| compound | system | functional | remark | shortest Ru–O bond length [Å] | length of the longest ruthenium–oxygen bond [Å] | vertical distance above the highest heavy atom of the adsorbate-free surface [Å] |
|---|---|---|---|---|---|---|
| amorphous Al2O3 surface at a coverage of 7.2 OH per nm² | Ru atom (in a molecule with no bond to the surface; bonded to 4 O) of intact adsorbed RuO4, coverage 0.90 × 10¹⁴ cm⁻² | r2SCAN+rVV10 | one small patch, and a learned potential made the glass; the surface is metastable, as it has a lower form | 1.68 | 1.70 | 0.2 |